Simulation summary

Q: What does LDA give for the Mg-Ti-Pd-In compound MgTiPdIn [P4mm]?
A: The density of states within about 0.2 eV of the Fermi level is 0.875 states/eV per atom.

Q: What does GGA-PBEsol give for InGa2N2Sb [Cm]?
A: The density of states within about 0.2 eV of the Fermi level is 0.249 states/eV per atom.

Q: What does GGA-PBEsol give for the Pd-Au-Cu compound Pd2AuCu [P4/mmm]?
A: The density of states within about 0.2 eV of the Fermi level is 0.750 states/eV per atom, the mean Fermi velocity is 4.216 10⁵ m/s, the Drude plasma energy (mean over directions) is 6.397 eV, the Drude plasma energy (in the basal plane) is 6.645 eV, the Drude plasma energy (along c) is 5.870 eV and the resistivity times mean free path, ρλ (mean over directions) is 8.845 10⁻¹⁶ Ω m².

Task: estimate the LAK result for Ca2CuAuO4 [P4/mmm].
Answer: density of states within about 0.2 eV of the Fermi level 0.538 states/eV per atom

Q: What does LAK give for the Y-Ag-Cu compound Y2AgCu3 [P4mm]?
A: The density of states within about 0.2 eV of the Fermi level is 0.368 states/eV per atom.

Task: estimate the SCAN+rVV10 result for MoVSe2Te2 [P3m1].
Answer: density of states within about 0.2 eV of the Fermi level 0.142 states/eV per atom, spin polarisation near the Fermi level -15.21 % and largest spin moment on one atom 1.109 μB

Q: What does HLE17 give for tin selenide (SnSe2) [P6_3/mmc]?
A: The density of states within about 0.2 eV of the Fermi level is 0.434 states/eV per atom.

Task: estimate the GGA-PBEsol result for the Zr-Rh-Zn compound Zr2RhZn [Fm-3m].
Answer: density of states within about 0.2 eV of the Fermi level 0.947 states/eV per atom and mean Fermi velocity 3.429 10⁵ m/s

Task: estimate the r²SCAN result for the Ru-Al compound RuAl3 [C2/c].
Answer: density of states within about 0.2 eV of the Fermi level 0.641 states/eV per atom

Q: What does GGA-PBEsol give for Pt3Al [P-6m2] (on the lattice of Au3Al)?
A: The density of states within about 0.2 eV of the Fermi level is 0.587 states/eV per atom, the Drude plasma energy (mean over directions) is 5.629 eV, the Drude plasma energy (in the basal plane) is 5.995 eV, the Drude plasma energy (along c) is 4.815 eV, the resistivity times mean free path, ρλ (mean over directions) is 9.467 10⁻¹⁶ Ω m² and the resistivity times mean free path, ρλ (in the basal plane) is 7.816 10⁻¹⁶ Ω m².

Q: What does OFR2 give for AlB2-type ScB2 [P6/mmm] (+3% uniaxial deformation along [0001])?
A: The density of states within about 0.2 eV of the Fermi level is 0.319 states/eV per atom, the mean Fermi velocity is 5.975 10⁵ m/s, the energy relative to the unstrained cell is 9.828 meV/atom and the uniaxial stress, positive in tension is 10.39 GPa.

Q: What does LDA give for the V-Cr compound VCr2 [I4/mmm]?
A: The density of states within about 0.2 eV of the Fermi level is 0.514 states/eV per atom and the mean Fermi velocity is 5.511 10⁵ m/s.

Task: estimate the GGA-PBEsol result for the Hf-Cu-Sn compound HfCuSn [P4/nmm].
Answer: density of states within about 0.2 eV of the Fermi level 0.405 states/eV per atom, shear modulus (Hill average) 44.81 GPa, Young's modulus (Hill average) 120.5 GPa, elastic constant C11 177.8 GPa, elastic constant C12 95.97 GPa and elastic constant C13 110.4 GPa

Task: estimate the LDA result for sodium palladium oxide (Na2PdO2) [R-3m].
Answer: density of states within about 0.2 eV of the Fermi level 0.604 states/eV per atom

Task: estimate the HSE result for scandium nickel silicide (Sc2Ni2Si) [Immm] ((001) plane strained biaxially by -2.25%).
Answer: density of states within about 0.2 eV of the Fermi level 0.520 states/eV per atom, energy relative to the unstrained cell 13.10 meV/atom and mean in-plane stress, positive in tension -5.919 GPa

Task: estimate the rVV10 result for the Pd-Pt-Sn compound Pd2PtSn [P4/mmm] ((001) plane strained biaxially by -4.5%).
Answer: density of states within about 0.2 eV of the Fermi level 0.220 states/eV per atom, mean Fermi velocity 3.156 10⁵ m/s, energy relative to the unstrained cell 51.01 meV/atom and mean in-plane stress, positive in tension -11.84 GPa